First-principles data

KLiO [P4/nmm] was studied in PBEsol, where its lattice constant a equals 3.531 Å, its lattice constant c equals 6.179 Å, its volumetric mass density equals 2.675 g/cm3 and its average nearest-neighbor distance ⟨d$_{NN}$⟩ equals 2.263 Å.

In the lab, Mg2SiO4 (forsterite, Pnma) shows a density of 3.222 g/cm³ (298 K, specific gravity). Within r²SCAN, Mg$_2$SiO$_4$ [Cmc2$_1$] is found to have a lattice constant a of 2.764 Å, a cell length b of 9.376 Å, a lattice constant c of 9.365 Å, a volumetric mass density of 3.850 g/cm3 and an average nearest-neighbor distance ⟨d$_{NN}$⟩ of 1.846 Å.